Simulation summary

a-Al2O3 with a surface OH coverage of 7.2 per nm², reaction C3H7Cl2OSi* + H2 → C3H8Cl2OSi + H* at a full inhibitor layer of trichloro(propyl)silane (bound by Si(nPr)Cl3 + H* → SiC3H7Cl2* + HCl; 2.7 per nm²), 1.11 nm² cell, gas at 10 Pa; transition-state theory on ωB97M-V//r²SCAN+rVV10 (remark: r2SCAN+rVV10 missed its lab check on layers' densities and losses; one patch of a glass that a learned potential made; the slab has a lower form; with estimated vibrations); log10[k(250 °C)/s⁻¹] for the adsorbed precursor state reacting: -12.0
amorphous SiO2 with 4.1 OH per nm², reaction [C2H2N3]* + Hf(NMe2)4 → NMe2* + [C2H2N3]Hf(NMe2)3 (Hf(NMe2)4 = tetrakis(dimethylamido)hafnium) at a full inhibitor layer of 1,2,4-triazole (bound by triazole + OH* → C2H2N3* + H2O; 3.4 per nm²), less one molecule per cell,, 1.45 nm² cell, gas at 10 Pa; transition-state theory on ωB97M-V//r²SCAN+rVV10 (remark: not checked against measurements; one patch of a glass that a learned potential made; the slab has a lower form; with estimated vibrations); log10[k(250 °C)/s⁻¹] for the adsorbed precursor state reacting: 9.7
a-Si3N4 with 4.3 NH2/nm² and 4.3 NH/nm², reaction N-H* + Ru(tmm)(CO)3 → N-Ru(CO)3(tmm·H)* (Ru(tmm)(CO)3 = tricarbonyl(trimethylenemethane)ruthenium) at a full inhibitor layer of 1,2,4-triazole (bound by triazole + NH2* → C2H2N3* + NH3; 3.4 per nm²), less one molecule per cell,, 1.16 nm² cell, gas at 10 Pa; transition-state theory on HSE06-D3(BJ)//r²SCAN+rVV10 (remark: not checked against measurements; its edge-sharing tetrahedra may be unusually reactive; one patch of a glass that a learned potential made; the slab has a lower form; with estimated vibrations); log10[k(250 °C)/s⁻¹] for the adsorbed precursor state reacting: -5.3
a-HfO2 with a surface OH coverage of 6.7 per nm², reaction O-H* + Hf(MeCp)2Me(OMe) → O-Hf(MeCp)2(OMe)* + CH4 (Hf(MeCp)2Me(OMe) = methoxo(methyl)bis(methylcyclopentadienyl)hafnium) at a full inhibitor layer of trimethoxy(propyl)silane (bound by Si(nPr)(OMe)3 + H* → SiC5H13O2* + CH4O; 2.5 per nm²), less one molecule per cell,, 1.19 nm² cell, gas at 10 Pa; transition-state theory on HSE06-D3(BJ)//r²SCAN+rVV10 (remark: not checked against measurements; a spectator ligand has slipped on or left its metal; one patch of a glass that a learned potential made; with estimated vibrations); log10[k(250 °C)/s⁻¹] for the adsorbed precursor state reacting: -9.3
Ru(0001) (clean surface), reaction [C6H17N2Si]* + TiCl4 → Cl* + [C6H17N2Si]TiCl3* at a full inhibitor layer of bis(dimethylamino)dimethylsilane (bound by SiMe2(NMe2)2 → SiC6H17N2* + ½ H2; 1.9 per nm²), 1.57 nm² cell, gas at 10 Pa; transition-state theory on rev-vdW-DF2//r²SCAN+rVV10 (remark: not checked against measurements; from a constrained structure, not a true saddle; the adsorbed precursor is ionized, so this holds only at about one per cell; with estimated vibrations); log10[k(250 °C)/s⁻¹] for the adsorbed precursor state reacting: 7.7